Simulation summary

| crystal | symmetry | case | theory | remark | result |
|---|---|---|---|---|---|
| surface reaction RuCl₂(CO)₃_ads → RuCl(CO)₃_ads + Cl_ads on Ru(0001) with 23.6 × 10¹⁴ cm⁻² of preadsorbed B | - | surface cell area 1.02 nm² | harmonic transition-state theory on optB88-vdW//rev-vdW-DF2 | the same calculation in rev-vdW-DF2 missed its lab check on clean surfaces' barriers; the surface itself rearranges; the layer has a lower arrangement that the search missed; the saddle has no imaginary mode on a rigid slab; the search may have missed a lower arrangement of the layer; may be too fast, as any rise to the separated fragments isn't counted; further bonds break past the saddle | decadic logarithm of the forward rate coefficient in s⁻¹ at 200 °C 10.0; decadic logarithm of the forward rate coefficient in s⁻¹ at 300 °C 10.6; decadic logarithm of the forward rate coefficient in s⁻¹ at 400 °C 10.9 |
| 2H-MoSe<sub>2</sub> (P63/mmc) substitutionally doped with chlorine to 5.0×10²⁰ cm⁻³ (1.56% of the selenium sites) | - | no SOC, bulk layered, periodic neutral dopants at the undoped r2SCAN+rVV10 lattice constants, 3m site | TASK on r²SCAN+rVV10 geometries | not checked against measurements; another form is close in energy, and other methods may prefer it; its carriers are neither clearly free nor bound; the conduction band edge is ill-defined | shift on doping of the fourth-lowest level into which the conduction band edge splits (majority spin) 0.069 eV; spectral weight of the fourth-lowest level into which the conduction band edge splits (majority spin) 12 % |
| cristobalite-like GeSe2 | I-42d | Li on Ge's site | DD-RSH-CAM | a charge may not be stable | zero-phonon line energy E<sub>ZPL</sub> for capture of an electron by the defect with charge 0 1.82 eV; E<sub>rel</sub> (e⁻ capture at q = 0) 0.64 eV; mean phonon energy of the q → q − 1 electron-capture transition with q = 0 23 meV; lower-bound Huang-Rhys factor for capture of an electron by the defect with charge 0 28.1; classical energy barrier to non-radiative electron capture by the defect in charge state 0 0.55 eV; luminescence peak if a centre of charge 0 captures an electron radiatively 1.18 eV |
| structurally amorphous Ru<sub>48</sub>Ta<sub>12</sub>C<sub>40</sub> | - | melt-quenched, frozen ions | PBEsol + Kubo-Greenwood | the same calculation in r2SCAN missed its lab check on glasses; some light atoms bonded to each other; a learned potential made the glass | residual electrical resistivity 186 μΩ·cm |
| bare In<sub>0.5</sub>Ga<sub>0.5</sub>As(110) surface | - | C atom (bonded to H and 2 O) of intact adsorbed HCOOH, coverage 0.69 × 10¹⁴ cm⁻² | r²SCAN ΔSCF on r²SCAN+rVV10 geometries | its lab check passed, but had no case like this; the alloy is an ordered stand-in; less sure, as electrons probably drifted into a level that the hole pulls down | C 1s binding energy (referenced to the vacuum level of the adsorbate-free surface, calibrated to one measured line) 293.30 eV |
| AlH(CH<sub>3</sub>)<sub>2</sub> on CH<sub>3</sub>O-covered, Al-terminated Al<sub>3</sub>Ta(110) (CH<sub>3</sub>O coverage 8.6 nm⁻²) | - | in-plane cell area 1.4 nm² | rev-vdW-DF2 | this method missed its lab check on clean surfaces; the surface itself rearranges; the layer rearranges into a higher form than its reference, and a lower one may exist; an adsorbed state may be short-lived; the layer has a lower arrangement that the search missed | adsorption energy E<sub>ads</sub> (negative = bound) -0.56 eV |
| antipolar orthorhombic (Pbca) HfO2 with N on 1.56% of the anion sites and F on 1.56% of the anion sites | - | Hf<sub>32</sub>O<sub>62</sub>NF periodic cell, no epitaxial constraint, relaxed lattice | HSE06 on r²SCAN+rVV10 geometries | not checked against measurements | calculated band gap (counting any defect levels) 5.39 eV |
| am-InGaZnO<sub>4</sub> | - | O atom (bonded to 3 In and 1 Ga; 3.45 Å from the defect) at an O vacancy holding one H (charge -1; as H on metal; the missing O was bonded to 1 In, 2 Ga and 1 Zn; nearest metals Zn at 1.9 Å, Ga at 1.9 Å, In at 2.5 Å, Ga at 2.9 Å and Ga at 3.1 Å) | r²SCAN | such values missed their lab check; a learned potential made the glass; it may ionize in a larger cell; metals trap two of the electrons, and in HSE06 such forms are almost never as stable as charge +1; includes a lasting rearrangement of the glass; the sign means little, as η is near 1 | oxygen-17 quadrupolar coupling C_Q 2.84 MHz; electric-field-gradient (EFG) asymmetry η 0.95 |
| iron-doped wurtzite GaN (4.17% of cation sites) | - | zero external stress, random alloy modelled by one Ga<sub>46</sub>Fe<sub>2</sub>N<sub>48</sub> SQS, no domain walls | HSE | not checked against measurements | elastic stiffness coefficient c11 (Voigt notation) 362 GPa; elastic stiffness coefficient c12 (Voigt notation) 134 GPa; elastic stiffness coefficient c13 (Voigt notation) 100 GPa; elastic stiffness coefficient c33 (Voigt notation) 394 GPa; elastic stiffness coefficient c44 (Voigt notation) 98 GPa |
| added Ir atom in a-Ta<sub>3</sub>N<sub>5</sub> | - | total charge +1, sample mean over the set of cells | HSE06 on r²SCAN geometries | not checked against measurements; a learned potential made the glass; a lower path may be missing; an electronic state is unsure | E<sub>m</sub> (10 Å, from lowest-energy site) 2.59 eV |
| loss of CH<sub>3</sub>CH(CH<sub>2</sub>)CH<sub>3</sub> from cyclopentadienyl Al(CH<sub>3</sub>CH(CH<sub>2</sub>)CH<sub>3</sub>)2(Cp)* to give Al(CH<sub>3</sub>CH(CH<sub>2</sub>)CH<sub>3</sub>)(Cp)* and CH<sub>3</sub>CH(CH<sub>2</sub>)CH<sub>3</sub>* on the Al termination of Ni<sub>2</sub>Al<sub>3</sub>(10-11) | - | - | harmonic transition-state theory on r²SCAN+rVV10//rev-vdW-DF2 | the same calculation in rev-vdW-DF2 missed its lab check on barriers; an adsorbate's ring lies on the surface, and has nearly left its metal | decadic logarithm of the forward rate coefficient in s⁻¹ at 200 °C 8.1; decadic logarithm of the forward rate coefficient in s⁻¹ at 300 °C 8.8; decadic logarithm of the forward rate coefficient in s⁻¹ at 400 °C 9.3 |
| bare w-ZnO(10-10) | - | Ga atom (in C2H6Ga; bonded to 2 C, and to 2 O of the surface) of the adsorbed product of the step GaMe3 → GaMe2* + Me*, coverage 0.75 × 10¹⁴ cm⁻² | HSE06 ΔSCF on r²SCAN+rVV10 geometries | not checked against measurements; the product may have lower forms | Ga 2p3/2 CLS (ref. Ga bound to 3 C in GaMe3 gas) -0.83 eV |